First-principles data

Compound; Symmetry; System; Theory; Remark; Result
Mo2S2SeTe; -; sheet, +0.8% biaxial strain in its plane; DFT (PBEsol); doubtful; hole mass (harmonic mean over directions) 0.673 m_e
trigonal Ni3Co5Fe2; P3m1, no. 156; -; DFT (PBEsol); -; net moment 1.4 μB/atom